Simulation summary

crystal & symmetry & system & functional & volume [Å³ per atom] \\
\hline
gallium bismuth aluminum oxide (Ga₅BiAl₂O₁₂) & No. 146 & - & PBEsol & 10.1 \\
ordered SnS₀.₅Se₁.₅ & No. 164 & -1% isotropic strain within the (0001) plane & r²SCAN+D3(BJ) & 25.1 \\